Computed values

We ran DFT-r2SCAN on (Ca, Zr)-codoped w-AlN with Ca on 16.7% and Zr on 16.7% of cation sites (zero pressure, single Al32Ca8Zr8N48 SQS realization, uniform (no nucleation or domain walls) switching through the layered hexagonal structure) (remark: not checked against measurements) and found that its switching barrier is 175.7 meV per formula unit, its energy of the reversed state relative to the start, with the dopants left in place is -15.2 meV per formula unit and its spontaneous polarization (half the charge switched along c) is 111.2 μC/cm². When [Ni(H2P2O7)(H2O)5](aq) (octahedral, triplet, ligand bound by 1 phosphoryl O, protonated at phosphoryl O ×2; ligand, in any protonation state: pyrophosphate) is calculated with B3LYP-D4/C-PCM with no outer waters, the bond length from Ni to the ligand's phosphoryl O is 2.057 Å, the shortest bond length from Ni to water is 2.093 Å and the longest bond length from Ni to water is 2.102 Å.